First-principles data

Within DFT (r2SCAN), the (112̄0) facet of CdSnS₂ (P6₃mc) (10.2 Å film) is found to have a surface energy of 0.16 J/m2.
Within PET-OMAD-S (machine-learned potential), the (001) facet of HfZr₂ (Cmcm) (7.6 Å film) is found to have a surface energy of 1.72 J/m2.
Within hybrid DFT (HSE06), the (001) facet of Fr₂SnI₄ (I4/mmm) (9.6 Å film) is found to have a surface energy of 0.06 J/m2.
The (001) surface of Au6CuAl2 (Fmmm) (12.4 Å film) was studied in vdW-DF2 (remark: doubtful: it includes the strain energy of another functional's geometry), where its surface energy equals 0.60 J/m2.
The (110) facet of LiTaRuSi (F4̄3m) (6.4 Å film) was studied in vdW-DF-cx (remark: doubtful: it includes the strain energy of another functional's geometry), where its surface energy equals 2.56 J/m2.
The (100) facet of Fe₃Al₄ (I4/mmm) (5.9 Å film) was studied in HISS (remark: doubtful: it includes the strain energy of another functional's geometry), where its surface energy equals 1.63 J/m2.
Within SG4, the (0001) facet of Sc₂Ni₆Si (P3̄m1) (21.2 Å film) (remark: doubtful: it includes the strain energy of another functional's geometry) is found to have a surface energy of 1.85 J/m2.
Within DFT (r2SCAN), the (112̄0) facet of Ti₃TaIn₂C₂ (P3m1) (6.2 Å film) is found to have a surface energy of 2.34 J/m2.